DFT results

With r²SCAN, we obtain for substitutional Te on the Ag site in chalcopyrite AgGaS₂ (Te doping level: 25%) a total spin magnetic moment of the cell of 1 μ_B and a largest single-site spin moment (m_max) of 0.377 μ_B.
Calculations on LaAuO (space group P4/nmm) with MACE-MPA-0+D3(BJ) (machine-learned potential) yield a minimum optical phonon frequency ω_min at the Γ point (imaginary modes negative) of 61.32 cm^-1.
With PBEsol, we obtain for a neutral Sc-on-In antisite (site 2 of 2) in intermetallic Sc₁₂TiIn₃ (space group P4/mmm) (32-atom simulation cell) a DOS within ~0.4 eV of EF of 1.440 states/eV per atom.
With LDA, we obtain for the (010) surface plane of lead tin sulfide (PbSnS₂) (space group C2/m) (8.2 Å thick film) an electron affinity of 3.76 eV.
With PBEsol, we obtain for the (100) surface plane of lanthanum indium selenide (La₅InSe₄) (space group I4/m) (9.7 Å thick film) a work function of 2.83 eV.
With HSE06, we obtain for the (111) surface plane of titanium tin oxide (Ti₆Sn₂O) (space group Fm3̄m) (19.1 Å thick film) a work function of 4.35 eV.
Calculations on a neutral Cr-on-In antisite in a sheet of indium chromium sulfide (InCrS₃) (20-atom simulation cell) with vdW-DF2 yield a total spin magnetic moment of the cell of 15 μ_B and a largest single-site spin moment (m_max) of 2.884 μ_B.
With PBEsol+DMFT, we obtain for Co2In2SnBi (space group Cm) a theoretical electronic band gap of 0.00 eV.
Calculations on intermetallic TiVAl₂(110) (space group P4/mmm) (3.8 Å thick film) with PBEsol yield a specific surface energy of 1.88 J/m².
With r²SCAN, we obtain for a neutral Ga vacancy (next to 5 Ga, 2 La and 5 Zn) in LaZn5Ga7 (space group C2) (26-atom cell) a DOS within ~0.4 eV of EF of 0.323 states/eV per atom.
Calculations on substitutional Ni on the Au site in yuanjiangite (AuSn) (1 out of 16) with r²SCAN (remark: doubtful) yield a DOS within ~0.4 eV of EF of 0.304 states/eV per atom.
With PBEsol, we obtain for substitutional Sb on the Co site in Sr₂CoGe₂O₇ (space group P4̄2₁m) (1 out of 4) a substitutional energy of 0.57 eV.
With LDA, we obtain for substitutional Ir on the Co site (next to 8 Co, 2 Nb and 2 W) in intermetallic TiNbWCo₉ (space group Amm2) (1 out of 18) a DOS within ~0.4 eV of EF of 1.086 states/eV per atom.
Calculations on the (100) surface plane of magnesium manganese germanide (MgMnGe) (space group P4/nmm) (3.8 Å thick film) with LDA (remark: doubtful: it includes the strain energy of another functional's geometry) yield a specific surface energy of 1.51 J/m².
Calculations on a neutral Ti vacancy (next to 8 Ru) in Ti5Ru4Cu (space group P4/m) (30-atom cell) with PBEsol yield a DOS within ~0.4 eV of EF of 0.612 states/eV per atom.
Calculations on the (112̄0) surface plane of indium gallium aluminum arsenide (InGaAlAs₃) (space group P3m1) (8.2 Å thick film) with PBEsol+D3(BJ) yield a theoretical electronic band gap of 1.15 eV.
With HSE06, we obtain for the (110) surface of V5Mo4 (space group I4/mmm) (19.3 Å film) (remark: doubtful: it includes the strain energy of another functional's geometry) a specific surface energy of 2.95 J/m².
With r²SCAN, we obtain for ordered Sn₁.₅Si₂.₅Ge₃C (space group P1) an a of 3.872 Å, a b-axis lattice constant of 6.753 Å and a c of 12.75 Å.
Calculations on intermetallic Zr₂Co₂Al(100) (space group P4/mbm) (13.7 Å thick film) with r²SCAN yield a mean distance to the closest neighbouring atom of 2.547 Å, a slab thickness d between the centres of the outermost atoms of 12.66 Å and a shortest nearest-neighbor distance of 2.467 Å.
Calculations on calcium magnesium niobium nitride (CaMgNbN₃) (space group C2) with HSE06 (remark: doubtful: it includes the strain energy of another functional's geometry) yield a ΔE_mix vs. C2/c Ca₂NbN₃ and C2/c Mg₂NbN₃ of 72.66 meV/atom.
Calculations on intermetallic Ba₃CuIn (space group C2/m) with PET-OMAD-S (machine-learned potential) yield a B0 of 13 GPa.
With MS2, we obtain for a neutral Cu interstitial in MgZrSi2O7 (space group C2) (33-atom cell) a total spin magnetic moment of the cell of 1 μ_B and a largest single-site spin moment (m_max) of 0.645 μ_B.
Calculations on substitutional Ga on the Ge site (5-fold site) in barium platinum germanide (BaPtGe₃) (space group I4mm) (1 out of 15) with r2SCAN+SOC yield a DOS within ~0.4 eV of EF of 0.331 states/eV per atom.
Calculations on a neutral Pd-site vacancy in intermetallic Fe₄RhPd₄ (space group I4/mmm) (pure-element reservoirs, 27-atom supercell) with r²SCAN yield an E_f of 1.76 eV.
With rVV10, we obtain for a neutral Br-site vacancy (site 2 of 2) in gallium lead bromide (Ga₂PbBr₆) (space group R3) (36-atom simulation cell) a theoretical largest energy gap near the Fermi level of 1.128 eV and a theoretical E_LUMO − E_HOMO of 0.330 eV.
Calculations on the (11-20) surface of Cd2Hg2STe3 (space group R3m) (11.2 Å film) with HSEsol yield a theoretical electronic band gap of 1.27 eV.
With PBEsol, we obtain for In15GeN12As4 (space group Fmm2) a DOS within ~0.4 eV of EF of 0.093 states/eV per atom.
Calculations on substitutional In on the Ge site in strontium iridium gallium germanide (Sr₂Ir₂GaGe) (space group P4mm) (1 out of 4) with HSE06 yield a substitutional energy of 0.92 eV.
With r²SCAN, we obtain for intermetallic La₂Zn₃Ga₂ (space group C2/m) an E_form of -0.50 eV/atom.
With HSE06, we obtain for a neutral Ge interstitial in Ge8S3Se5 (space group P1) (32-atom cell) a theoretical largest energy gap near the Fermi level of 0.367 eV and a theoretical E_LUMO − E_HOMO of 0.367 eV.
With PBEsol, we obtain for the (10-10) surface of ScAgSn (space group P63mc) (7.9 Å film) a work function of 4.58 eV.
With optB88-vdW, we obtain for a neutral Y-site vacancy in yttrium manganese germanide (YMn₂Ge₂) (space group I4/mmm) (pure-element reservoirs, 25-atom supercell) (remark: doubtful: it includes the strain energy of another functional's geometry) an E_f of 4.02 eV.